When rocksalt NaBr is calculated with revPBE, the calculated band gap is 4.15 eV. In the lab, it shows a band gap of 7.5 eV (NaCl structure, approximate value).
When hexagonal InN is calculated with PBE0, the calculated band gap is 1.30 eV. When it is measured, the band gap is 0.7 eV (wurtzite, 298 K, approximate).